First-principles data

Q: What does GFN1-xTB (tight binding) give for InGaAlP3 (P3m1, no. 156) (started as P3m1 (form 2))?
A: The ΔE relative to P3m1 (form 1) is -14.21 meV atom⁻¹.